Simulation summary

crystal & symmetry & case & method & remark & result \\
\hline
ordered MgS$_{0.5}$Se$_{0.5}$ & Pmmn & - & r2SCAN & - & a 3.763 Å; b-axis length 5.337 Å; unit cell dimension c 7.543 Å; ρ 3.500 g cm⁻³; average nearest-neighbour interatomic distance 2.620 Å; minimum interatomic distance 2.595 Å \\
SrCaAg & C2/m & - & PET-OMat-S (machine-learned potential) & - & Voigt–Reuss–Hill shear modulus 10.50 GPa; VRH Young's modulus 27.09 GPa; Poisson's ratio (Voigt–Reuss–Hill average) 0.291; longitudinal sound speed in the polycrystalline material 3.114 km/s; polycrystalline transverse sound velocity 1.692 km/s; Debye temperature Θ$_{D}$ from the average sound velocity 170.9 K \\
Nb$_{2}$Si$_{25}$C$_{27}$ & R3m & large pair separation & MS-B86bl & doubtful: the moment doesn't fit the electron count, so bands are partly filled on this k-mesh & net magnetic moment of the simulation cell (spin only) 0.695 Bohr magnetons; maximum local spin moment 0.257 Bohr magnetons \\
La$_{2}$AuIn$_{8}$ & P4/mmm & Pt$_{Au}$, substitution level 1/4 & r2SCAN+SOC & - & substitutional energy -1.02 eV \\
BiSb$_{3}$SeTe$_{5}$ & Cm & - & r2SCAN+D3(BJ) & - & a 20.70 Å; b-axis length 4.270 Å; unit cell dimension c 7.389 Å; ρ 6.620 g cm⁻³; average nearest-neighbour interatomic distance 2.949 Å; lattice angle β of the conventional cell 97.28 ° \\
MoFe4 & P-1 & - & SOGGA & - & DOS within ~0.4 eV of E$_{F}$ 0.757 states/eV per atom; spin polarization around the Fermi energy 3.73 %; maximum local spin moment 2.237 Bohr magnetons \\
ordered HfS$_{1.75}$Se$_{0.25}$ & Cm & two-dimensional (2D) nanosheet, layer number N = 1 & rev-vdW-DF2 & - & ionisation energy 6.46 eV \\
Nb$_{2}$FeNiSn$_{2}$ & I$\bar{4}$2d & - & LDA & - & theoretical VBM–CBM gap 0.49 eV \\